gaseous TeMe(CF3) (name: methyl(trifluoromethyl)tellurium) was studied in binary-encounter-Bethe (BEB) theory on Hartree-Fock orbitals with an ωB97M-V threshold (remark: not checked against measurements), where its total electron impact ionisation cross-section at 10 eV equals 0.354 Å², its total electron impact ionisation cross-section at 12 eV equals 0.934 Å², its total electron impact ionisation cross-section at 15 eV equals 2.03 Å², its total electron impact ionisation cross-section at 20 eV equals 3.88 Å², its total electron impact ionisation cross-section at 30 eV equals 7.25 Å² and its total electron impact ionisation cross-section at 50 eV equals 10.3 Å².
Within binary-encounter-Bethe (BEB) theory on Hartree-Fock orbitals with an ωB97M-V threshold, gaseous SBr2 (name: sulfur dibromide) (remark: not checked against measurements) is found to have a total electron impact ionisation cross-section at 10 eV of 0.146 Å², a total electron impact ionisation cross-section at 12 eV of 0.613 Å², a total electron impact ionisation cross-section at 15 eV of 2.22 Å², a total electron impact ionisation cross-section at 20 eV of 5.16 Å², a total electron impact ionisation cross-section at 30 eV of 8.60 Å² and a total electron impact ionisation cross-section at 50 eV of 11.0 Å².
gaseous MoCl3(NEtMe) (name: trichloro(ethylmethylamido)molybdenum) was studied in binary-encounter-Bethe (BEB) theory on Hartree-Fock orbitals with an ωB97M-V threshold (remark: not checked against measurements; Hartree-Fock's electronic state may differ from DFT's), where its total electron impact ionisation cross-section at 10 eV equals 0.192 Å², its total electron impact ionisation cross-section at 12 eV equals 0.510 Å², its total electron impact ionisation cross-section at 15 eV equals 2.50 Å², its total electron impact ionisation cross-section at 20 eV equals 7.60 Å², its total electron impact ionisation cross-section at 30 eV equals 15.0 Å² and its total electron impact ionisation cross-section at 50 eV equals 21.2 Å².
gaseous PI (name: phosphorus monoiodide) was studied in binary-encounter-Bethe (BEB) theory on Hartree-Fock orbitals with an ωB97M-V threshold (remark: not checked against measurements), where its total electron impact ionisation cross-section at 10 eV equals 0.380 Å², its total electron impact ionisation cross-section at 12 eV equals 1.20 Å², its total electron impact ionisation cross-section at 15 eV equals 3.02 Å², its total electron impact ionisation cross-section at 20 eV equals 5.35 Å², its total electron impact ionisation cross-section at 30 eV equals 7.89 Å² and its total electron impact ionisation cross-section at 50 eV equals 9.19 Å².
gaseous Ru(acac)(CO)2 (name: (acetylacetonato)dicarbonylruthenium) was studied in binary-encounter-Bethe (BEB) theory on Hartree-Fock orbitals with an ωB97M-V threshold (remark: not checked against measurements; Hartree-Fock's electronic state may differ from DFT's), where its total electron impact ionisation cross-section at 10 eV equals 0.279 Å², its total electron impact ionisation cross-section at 12 eV equals 1.01 Å², its total electron impact ionisation cross-section at 15 eV equals 2.56 Å², its total electron impact ionisation cross-section at 20 eV equals 6.65 Å², its total electron impact ionisation cross-section at 30 eV equals 14.0 Å² and its total electron impact ionisation cross-section at 50 eV equals 21.0 Å².
Within binary-encounter-Bethe (BEB) theory on Hartree-Fock orbitals with an ωB97M-V threshold, gaseous IO (name: iodine monoxide) (remark: not checked against measurements) is found to have a total electron impact ionisation cross-section at 10 eV of 0.00969 Å², a total electron impact ionisation cross-section at 12 eV of 0.413 Å², a total electron impact ionisation cross-section at 15 eV of 1.28 Å², a total electron impact ionisation cross-section at 20 eV of 2.63 Å², a total electron impact ionisation cross-section at 30 eV of 4.41 Å² and a total electron impact ionisation cross-section at 50 eV of 5.72 Å².
Within binary-encounter-Bethe (BEB) theory on Hartree-Fock orbitals with an ωB97M-V threshold, gaseous TiH3 (name: titanium trihydride) (remark: not checked against measurements; Hartree-Fock's electronic state may differ from DFT's; may be too high, from the shift of the highest orbital) is found to have a total electron impact ionisation cross-section at 10 eV of 0.591 Å², a total electron impact ionisation cross-section at 12 eV of 1.59 Å², a total electron impact ionisation cross-section at 15 eV of 2.98 Å², a total electron impact ionisation cross-section at 20 eV of 4.69 Å², a total electron impact ionisation cross-section at 30 eV of 6.37 Å² and a total electron impact ionisation cross-section at 50 eV of 7.11 Å².
Within binary-encounter-Bethe (BEB) theory on Hartree-Fock orbitals with an ωB97M-V threshold, gaseous InHEt2 (name: diethylhydridoindium) (remark: not checked against measurements) is found to have a total electron impact ionisation cross-section at 10 eV of 0.253 Å², a total electron impact ionisation cross-section at 12 eV of 0.931 Å², a total electron impact ionisation cross-section at 15 eV of 2.42 Å², a total electron impact ionisation cross-section at 20 eV of 5.98 Å², a total electron impact ionisation cross-section at 30 eV of 10.9 Å² and a total electron impact ionisation cross-section at 50 eV of 15.1 Å².
Within binary-encounter-Bethe (BEB) theory on Hartree-Fock orbitals with an ωB97M-V threshold, gaseous TaO(OH)2 (name: dihydroxooxotantalum) (remark: not checked against measurements; Hartree-Fock's electronic state may differ from DFT's) is found to have a total electron impact ionisation cross-section at 10 eV of 0.188 Å², a total electron impact ionisation cross-section at 12 eV of 0.398 Å², a total electron impact ionisation cross-section at 15 eV of 1.02 Å², a total electron impact ionisation cross-section at 20 eV of 2.77 Å², a total electron impact ionisation cross-section at 30 eV of 5.47 Å² and a total electron impact ionisation cross-section at 50 eV of 7.89 Å².
Within binary-encounter-Bethe (BEB) theory on Hartree-Fock orbitals with an ωB97M-V threshold, gaseous RhMe3 (name: trimethylrhodium) (remark: not checked against measurements; Hartree-Fock's electronic state may differ from DFT's) is found to have a total electron impact ionisation cross-section at 10 eV of 0.395 Å², a total electron impact ionisation cross-section at 12 eV of 1.02 Å², a total electron impact ionisation cross-section at 15 eV of 2.69 Å², a total electron impact ionisation cross-section at 20 eV of 6.22 Å², a total electron impact ionisation cross-section at 30 eV of 10.9 Å² and a total electron impact ionisation cross-section at 50 eV of 14.7 Å².
gaseous Zn(OiPr) (name: isopropoxozinc) was studied in binary-encounter-Bethe (BEB) theory on Hartree-Fock orbitals with an ωB97M-V threshold (remark: not checked against measurements), where its total electron impact ionisation cross-section at 10 eV equals 0.243 Å², its total electron impact ionisation cross-section at 12 eV equals 0.666 Å², its total electron impact ionisation cross-section at 15 eV equals 1.69 Å², its total electron impact ionisation cross-section at 20 eV equals 4.18 Å², its total electron impact ionisation cross-section at 30 eV equals 7.94 Å² and its total electron impact ionisation cross-section at 50 eV equals 11.3 Å².
gaseous GeH2(SiH3) (name: dihydrido(silyl)germanium) was studied in binary-encounter-Bethe (BEB) theory on Hartree-Fock orbitals with an ωB97M-V threshold (remark: not checked against measurements), where its total electron impact ionisation cross-section at 10 eV equals 0.356 Å², its total electron impact ionisation cross-section at 12 eV equals 0.821 Å², its total electron impact ionisation cross-section at 15 eV equals 2.19 Å², its total electron impact ionisation cross-section at 20 eV equals 4.50 Å², its total electron impact ionisation cross-section at 30 eV equals 7.44 Å² and its total electron impact ionisation cross-section at 50 eV equals 9.03 Å².
gaseous Ru(O)H2 (name: dihydridooxoruthenium) was studied in binary-encounter-Bethe (BEB) theory on Hartree-Fock orbitals with an ωB97M-V threshold (remark: not checked against measurements; Hartree-Fock's electronic state may differ from DFT's), where its total electron impact ionisation cross-section at 10 eV equals 0.0441 Å², its total electron impact ionisation cross-section at 12 eV equals 0.179 Å², its total electron impact ionisation cross-section at 15 eV equals 0.924 Å², its total electron impact ionisation cross-section at 20 eV equals 2.52 Å², its total electron impact ionisation cross-section at 30 eV equals 4.72 Å² and its total electron impact ionisation cross-section at 50 eV equals 6.53 Å².
Within binary-encounter-Bethe (BEB) theory on Hartree-Fock orbitals with an ωB97M-V threshold, gaseous CuCl(C2Me2) (name: (2-butyne)chlorocopper) (remark: not checked against measurements; its ionization threshold is unsure; Hartree-Fock's electronic state may differ from DFT's) is found to have a total electron impact ionisation cross-section at 10 eV of 0.305 Å², a total electron impact ionisation cross-section at 12 eV of 1.05 Å², a total electron impact ionisation cross-section at 15 eV of 2.48 Å², a total electron impact ionisation cross-section at 20 eV of 5.14 Å², a total electron impact ionisation cross-section at 30 eV of 9.53 Å² and a total electron impact ionisation cross-section at 50 eV of 13.6 Å².
Within binary-encounter-Bethe (BEB) theory on Hartree-Fock orbitals with an ωB97M-V threshold, gaseous PtBr3 (name: platinum tribromide) (remark: not checked against measurements; Hartree-Fock's electronic state may differ from DFT's) is found to have a total electron impact ionisation cross-section at 10 eV of 0.0214 Å², a total electron impact ionisation cross-section at 12 eV of 0.542 Å², a total electron impact ionisation cross-section at 15 eV of 2.85 Å², a total electron impact ionisation cross-section at 20 eV of 6.83 Å², a total electron impact ionisation cross-section at 30 eV of 11.8 Å² and a total electron impact ionisation cross-section at 50 eV of 15.6 Å².
gaseous SnH3(NHtBu) (name: (tert-butylamido)trihydridotin) was studied in binary-encounter-Bethe (BEB) theory on Hartree-Fock orbitals with an ωB97M-V threshold (remark: not checked against measurements), where its total electron impact ionisation cross-section at 10 eV equals 0.283 Å², its total electron impact ionisation cross-section at 12 eV equals 0.633 Å², its total electron impact ionisation cross-section at 15 eV equals 2.34 Å², its total electron impact ionisation cross-section at 20 eV equals 6.39 Å², its total electron impact ionisation cross-section at 30 eV equals 12.3 Å² and its total electron impact ionisation cross-section at 50 eV equals 16.9 Å².